Computed values

crystal; space group; functional; bulk modulus [GPa]
Be2Ge2P3Sb; C2; PET-OMat-S (machine-learned potential); 71
ordered BiSeI0.25Cl0.75; Cm, no. 8; PET-MAD-S 1.6+D3(BJ) (machine-learned potential); 21
GeSb2Se2Te2; R-3m, no. 166; DFT (LDA); 59
Zn6HfO8; Fm-3m, no. 225; HISS; 163